{"formula": "Sc2TcPt", "sg": "Fm-3m", "xc": "DFT (r2SCAN)", "formation energy [eV/atom]": -0.80}
{"formula": "CsCoO2", "sg": "Pnma", "xc": "r²SCAN+U", "volume [Å³/atom]": 18.3}
{"formula": "CaFe2B2", "sg": "I4/mmm", "xc": "DFT (r2SCAN)", "volume [Å³/atom]": 13.1}
{"formula": "HgCH4", "sg": "P2_1/m", "xc": "r²SCAN+D4", "magnetic moment [μB/atom]": 0.00}
{"formula": "Na2Mn(SO4)F2", "sg": "C2/c", "case": "element: Na", "xc": "DFT (r2SCAN)", "energy above rivals once emptied of Na [meV per atom]": 24}
{"formula": "Mn2CrOsO6", "sg": "R3", "xc": "the learned potential PET-OMATPES, at its own relaxed structure and not DFT's", "volume in a learned potential, at its own relaxed structure [Å³ per atom]": 10.87, "formation energy in a learned potential, at its own relaxed structures [eV per atom]": -1.816, "energy above rivals in a learned potential, at its own relaxed structures [meV per atom]": 85}
{"formula": "stannite Cu2HgSiTe4", "sg": "I-42m", "xc": "hybrid DFT (HSE06)", "calculated least direct gap [eV]": 0.88}
{"formula": "Ca3NF3", "sg": "Pm-3m", "xc": "DFT (r2SCAN)", "shear modulus [GPa]": 57, "Young's modulus [GPa]": 139}
{"formula": "CoTcCl6", "sg": "R-3", "xc": "r²SCAN+U", "volume [Å³/atom]": 21.6}
{"formula": "NaEuPO4", "sg": "C2/m", "xc": "r²SCAN+U, with Eu²⁺ and U = 5 eV", "position of the lowest empty 4f level by r2SCAN+U [eV]": 13.1, "position of the highest filled 4f level by r2SCAN+U [eV]": 2.5}
{"formula": "Na2(HF2)F2", "sg": "P2/m", "xc": "r²SCAN+rVV10", "remark": "the magnetic order is undecided", "largest atomic moment [μB]": 0.48, "magnetisation [T]": 0.13, "lead of parallel spins over the best other order [meV per magnetic atom]": 0.0}
{"formula": "LuPtAl2", "sg": "Cmcm", "xc": "DFT-PBE", "calculated band gap [eV]": 0.00}
{"formula": "BeGa2O4", "sg": "Fd-3m", "xc": "DFT-PBE", "shear modulus [GPa]": 111.3, "Young's modulus [GPa]": 278}
{"formula": "MnGeO3 (manganese metagermanate)", "sg": "C2/c", "xc": "DFT (r2SCAN)", "calculated band gap [eV]": 1.06}
{"formula": "NaNbO2", "sg": "P63/mmc", "xc": "PET-MAD, harmonic (on a structure that the potential relaxed and DFT didn't)", "lowest optical phonon at Γ (negative if imaginary) by a learned potential [cm⁻¹]": 39, "highest phonon at Γ without the LO shift by a learned potential [cm⁻¹]": 656, "lowest phonon among the waves that double the cell (negative if imaginary) by a learned potential [cm⁻¹]": 23, "most imaginary phonon (negative, or 0 if there is none) by a learned potential [cm⁻¹]": 0, "top of the phonon spectrum by a learned potential [cm⁻¹]": 656, "mean phonon frequency by a learned potential [cm⁻¹]": 346}
{"formula": "As (arsenic)", "sg": "P3m1", "xc": "r²SCAN+rVV10", "formation energy [eV/atom]": 0.11, "experiment": "As (yellow): formation enthalpy = 15 kJ/mol (298 K)"}
{"formula": "BeSO4·4H2O", "sg": "P-4m2", "xc": "r²SCAN+rVV10", "formation energy [eV/atom]": -1.39, "experiment": "BeSO4(H2O)4 (I-4c2): formation enthalpy = -2423.8 kJ/mol (298 K)"}
{"formula": "Ca(HSO4)2·H2O", "sg": "C2/c", "xc": "r²SCAN+rVV10", "density [g/cm³]": 2.23, "cohesive energy [eV/atom]": 4.36}
{"formula": "La2AuI2", "sg": "R-3m", "xc": "r²SCAN+D3", "formation energy [eV/atom]": -1.30}
{"formula": "CuPt-ordered Ga2SbAs", "sg": "R3m", "xc": "DFT-PBE", "magnetic moment [μB/atom]": 0.00}
{"formula": "InTaS3I", "sg": "Pca2_1", "xc": "r²SCAN+rVV10", "remark": "the magnetic order is undecided", "magnetic moment [μB/atom]": 0.11}
{"formula": "TiCu4Be", "sg": "R3m", "xc": "DFT (r2SCAN)", "formation energy [eV/atom]": -0.10}
{"formula": "NaBa4Sb3O12", "sg": "Im-3m", "xc": "hybrid DFT (HSE06)", "calculated least direct gap [eV]": 3.75, "density [g/cm³]": 6.59, "energy above competing phases [meV/atom]": -23, "experiment": "density = 6.65 g/cm³ (cubic)"}
{"formula": "ordered K0.875Na0.125Si", "sg": "Pa-3", "xc": "DFT (r2SCAN)", "magnetic moment [μB/atom]": 0.00}